Task: estimate the TPSS result for hexagonal boron nitride (+1% biaxial strain in the (0001) plane) (remark: doubtful).
Answer: hole conductivity effective mass (directional harmonic mean) 0.948 m₀

Q: What does PBE give for a sheet of SbNbC2?
A: The hole conductivity effective mass (directional harmonic mean) is 0.667 m₀.

Task: estimate the r2SCAN result for MoS<sub>6</sub>Se<sub>2</sub>W<sub>3</sub> (No. 8) (+1.6% uniaxial strain along [001], other dimensions held).
Answer: hole conductivity effective mass (directional harmonic mean) 0.653 m₀

Task: estimate the r2SCAN result for CLYC (cesium lithium yttrium chloride) (+1% uniaxial strain along [110]) (remark: doubtful).
Answer: hole conductivity effective mass (directional harmonic mean) 1.625 m₀

Q: What does PBE give for AlGa<sub>3</sub>O<sub>6</sub> (No. 146) (+3% biaxial strain in the (0001) plane)?
A: The hole conductivity effective mass (directional harmonic mean) is 1.691 m₀, the E(ε) − E(0) is 23.12 meV/atom and the average of the two in-plane principal stresses (tension taken as positive) is 12.47 GPa.

Task: estimate the PBE result for BiO<sub>6</sub>Sr<sub>2</sub>Ta (No. 25) (remark: doubtful).
Answer: hole conductivity effective mass (directional harmonic mean) 1.069 m₀

Task: estimate the r2SCAN+rVV10 result for MoS<sub>4</sub>W (No. 51).
Answer: hole conductivity effective mass (directional harmonic mean) 0.716 m₀

Q: What does PBEsol give for AgO<sub>5</sub>SeV (No. 57) (+1.5% biaxial strain in the (100) plane)?
A: The hole conductivity effective mass (directional harmonic mean) is 3.906 m₀, the E(ε) − E(0) is 2.584 meV/atom and the average of the two in-plane principal stresses (tension taken as positive) is 2.245 GPa.